formula	space group	method	total magnetic moment per atom [μB/atom]
ZrMg$_{3}$N$_{3}$F	Pm$\bar{3}$m, #221	r²SCAN	0.00
Be$_{4}$CuPt	R3m, #160	r²SCAN	0.00
MnP-type iridium monosilicide	Pnma, #62	r²SCAN	0.00
Ti$_{2}$CN	C2/m, #12	r²SCAN	0.00